Simulation summary

Compound	Case	Method	Remark	Conduction-band offset from the electrode Fermi level (P away from the interface) [eV]	Electron injection barrier at the electrode to which the polarization points [eV]	Hole barrier height for polarization directed away from the interface [eV]	p-type SBH (polarization into the interface) [eV]
ferroelectric Pca2_1 Hf₀.₅Zr₀.₅O₂(001) film sandwiched between Mo(110) electrodes under short-circuit conditions	8 cation planes thick, ordered alloy, bcc Mo strained to fit the film, abrupt single-domain model, polarization counted from cubic fluorite, with Zr in place of all the outermost cations at its top interface, polarized away from the top interface	PBEsol with a finer k-mesh on r2SCAN+rVV10 geometries	the same calculation in HSE06 missed its lab check	1.55	1.29	2.49	2.75
ferroelectric Pca2_1 ZrO₂(111) film sandwiched between Ru(0001) electrodes under short-circuit conditions	6 cation planes thick, hcp Ru strained to fit the film, abrupt single-domain model, polarization counted from cubic fluorite, with 1 O added for each outermost cation at its top interface, polarized toward the top interface	PBEsol on r2SCAN+rVV10 geometries	the same calculation in HSE06 missed its lab check	1.39	1.82	2.43	2.00
a shorted capacitor of tetragonal (P4mm) KNbO3 (001) between Ir-ended IrAl(001) electrodes	16 cation planes thick, ending in NbO2 below and KO above, CsCl-type IrAl strained to fit the film, abrupt single-domain model, polarized toward the top interface	TASK on r2SCAN+rVV10 geometries	the same calculation in HSE06 missed its lab check; the electrode is strained by up to 6.1%; sensitive to the k-mesh; carriers spilled into the film in r2SCAN+rVV10, so barriers and fields reflect a pinned band edge, not the interface	0.26	-0.32	2.18	2.76
ferroelectric Pca2_1 Hf₀.₅Zr₀.₅O₂(001) film sandwiched between W(110) electrodes under short-circuit conditions	8 cation planes thick, ordered alloy, bcc W strained to fit the film, single domain, polarization counted from cubic fluorite, with Ga in place of all the outermost cations and 1/2 O removed for each outermost cation at its top interface, polarized away from the top interface	RPBE on r2SCAN+rVV10 geometries	the same calculation in HSE06 missed its lab check; an interface reacted	2.64	1.82	1.52	2.34
a shorted capacitor of polar (Pca21) Hf0.5Zr0.5O2 (001) between Ti-ended TiN(111) electrodes	8 cation planes thick, ordered alloy, rock-salt TiN strained to fit the film, abrupt single-domain model, polarization counted from cubic fluorite, with 1/2 O removed and 1/2 N added for each outermost cation at its top interface, polarized away from the top interface	TASK on r2SCAN+rVV10 geometries	the same calculation in HSE06 missed its lab check; the film became distorted at an interface	1.35	0.53	3.95	4.77
polar Pca2_1 Hf₀.₅Zr₀.₅O₂(001) slab between the Ta faces of two TaN(111) electrodes shorted together	8 cation planes thick, ordered alloy, rock-salt TaN strained to fit the film, abrupt single-domain model, polarization counted from cubic fluorite, with 1/2 O removed and 1/2 F added for each outermost cation at its top interface, polarized toward the top interface	LDA on r2SCAN+rVV10 geometries	the same calculation in HSE06 missed its lab check; an electrode reconstructed	0.65	1.28	3.35	2.71
polar Pca2_1 HfO₂(001) slab between the Ti faces of two TiN(111) electrodes shorted together	8 cation planes thick, rock-salt TiN strained to fit the film, abrupt single-domain model, polarization counted from cubic fluorite, with 1 O removed for each outermost cation at its top interface, polarized toward the top interface	TASK on r2SCAN+rVV10 geometries	the same calculation in HSE06 missed its lab check; electrons in the film probably pin an interface's barrier	1.39	0.38	4.41	5.42